## CdHg₂Zn₂Se₅ (space group I4̄m2, no. 119), (100) slab, 8.3 Å film
HSE06 results
computed band gap: 1.74 eV

## Sr₂InAu₃Sn₄ (space group P4̄m2, no. 115)
HSE06 results
computed band gap: 0.00 eV

## Ta₄NbGe (space group Amm2, no. 38)
OFR2 results
computed band gap: 0.00 eV

## thortveitite-type Mn₂As₂O₇
HSE06 results
remark: not the ground state
computed band gap: 2.87 eV

## Sr₄AsP₃F₄ (space group Cm, no. 8)
r2SCAN results
computed band gap: 0.00 eV

## Ir2NiGe4 (space group C2/m)
HSE06 results
computed band gap: 0.00 eV

## ZrHf2Se (space group Cmcm)
r2SCAN+SOC results
computed band gap: 0.00 eV

## TaAs (space group P6₃/mmc, no. 194), (101̄0) slab, 17.3 Å film
r2SCAN+SOC results
computed band gap: 0.00 eV

## Ga₃B₂NP₄ (space group R3m, no. 160)
WC results
computed band gap: 0.00 eV

## MgAgBi (space group F4̄3m, no. 216), (110) slab, 7.0 Å film
HSE06 results
computed band gap: 0.00 eV

## ordered Mg₀.₅Cd₀.₅Te (space group I4̄2d, no. 122)
HSE06 results
computed band gap: 2.38 eV

## HfZr₂ (space group P6/mmm, no. 191), (101̄0) slab, 4.3 Å film
r2SCAN+D3(BJ)-ATM results
computed band gap: 0.00 eV
measured: bulk HfZr2 (phase not stated): band gap = 0 eV (a metal, no gap)

## Hf4RuZn3 (space group P4/mmm)
LDA results
computed band gap: 0.00 eV

## Mg₅BeS₃Te₃ (space group Cm, no. 8)
r2SCAN50 results
computed band gap: 5.39 eV

## MgC₂ (space group P4₂/mnm, no. 136), (110) slab, 8.3 Å film
MGGAC results
computed band gap: 3.39 eV

## SrMoO₄ (space group P2₁/c, no. 14), (001) slab, 3.5 Å film
HISS results
computed band gap: 6.75 eV

## Zr₃NbPd₂ (space group P4/mmm, no. 123), (110) slab, 9.5 Å film
LDA results
computed band gap: 0.00 eV

## TiNbSb (space group I4mm), (100) surface, 3.5 Å film
r2SCAN results
computed band gap: 0.00 eV

## ordered Ta₀.₅Nb₀.₅W (space group P4/mmm, no. 123), (110) slab, 11.3 Å film
HSEsol+SOC results
computed band gap: 0.00 eV

## Zr₄S₃OH₄Br₄ (space group R3m, no. 160)
HSE06+D3 results
computed band gap: 3.17 eV

## V2WCr3 (space group Cmmm), (100) surface, 4.1 Å film
HSE06 results
computed band gap: 0.00 eV

## Ba₂Pb (space group Pnma, no. 62), (001) slab, 10.6 Å film
HSE06 results
computed band gap: 0.00 eV

## Ti₆GaN (space group R3̄, no. 148), (112̄0) slab, 7.7 Å film
HSE06 results
computed band gap: 0.00 eV

## MgTaZnSn (space group P1̄, no. 2)
PBEsol results
computed band gap: 0.00 eV